compound; case; method; remark; average out-of-plane polar off-centering of cations relative to anions in the bulk [Å]
shorted MIM capacitor with a wurtzite Al0.67Sc0.33N(0001) dielectric and Pt(111) electrodes; 8 cation planes thick, ordered alloy with zigzag chains of the rarer cation, fcc Pt strained to fit the film, single domain, with 1/3 O added for each outermost cation at its top interface, polarized away from the top interface; r²SCAN+rVV10; not checked against measurements; 0.50